DFT results

Calculations on Ba2Cu2STeSe (Cm) (+1% biaxial strain in the (001) plane) with r2SCAN+D3(BJ)-ATM yield a strain energy Es of 1.106 meV per atom and an average in-plane normal stress (+ tensile, − compressive) of 0.680 GPa.
Calculations on Ta4Nb4MnFe (Cmmm) (+2.4% uniaxial strain along [010], other dimensions held) with PBEsol yield an electronic DOS in a window of about ±0.2 eV centered on the Fermi energy of 0.778 states/eV per atom and a uniaxial stress (tension positive) of 7.511 GPa.
Calculations on Re2As3P5 (P1) with GAM yield a bulk modulus B0 of 137 GPa.
With TASK, we obtain for In5AlAs6 (P-4m2) a reciprocal of the direction-averaged inverse hole effective mass of 0.139 m_0.
Calculations on NaCaLaBr6 (P3) (-2.25% biaxial strain in the (11-20) plane, other dimensions held) with HSE06 yield a calculated Eg (direct) of 4.929 eV.
With PBEsol, we obtain for HgP2 (Pna21) an electron effective mass m* of 0.18 m_0.
With HSE06, we obtain for W2RuNi (P4/mmm) a bulk modulus B0 of 315 GPa.
With r2SCAN, we obtain for Ca3PbS4 (P4/mmm) (at 4 GPa) a volume per atom of 22.8 Å³/atom.